Crystal, Space group, Theory, Result
Σ11 (441)/(-2-25)[1-10] asymmetric tilt grain boundary in fcc Ir, -, r2SCAN, shortest Ir–Ir interatomic distance 2.45 Å
tetragonal Ir3Si, I4/mcm, rev-vdW-DF2, minimum Ir-Ir distance 2.721 Å; closest Ir-Si contact 2.429 Å